{"compound": "Sr3Bi2S4Te2", "space_group": "R-3m", "method": "SevenNet-l3i5+D3(BJ) (machine-learned potential)", "ΔE_f [eV/atom]": -1.4}
{"compound": "CsO2Cl", "space_group": "Cmcm", "system": "-1.5% biaxial strain in the (100) plane", "method": "HSE06 hybrid DFT", "calculated band gap [eV]": 4.3}
{"compound": "Zn2PbSe4", "space_group": "I-4", "method": "HSE06 hybrid DFT", "calculated band gap [eV]": 0.9}
{"compound": "CaCrF6", "space_group": "R-3", "method": "r2SCAN meta-GGA", "elastic stiffness constant C44 [GPa]": 31.16, "maximum site-projected spin moment [μB]": 1.724, "Poisson's ratio (Voigt–Reuss–Hill average)": 0.031, "polycrystalline longitudinal sound velocity [km s⁻¹]": 3.317, "transverse sound velocity v_t of the polycrystalline aggregate [km s⁻¹]": 2.307, "Debye temperature from elastic constants [K]": 307.5}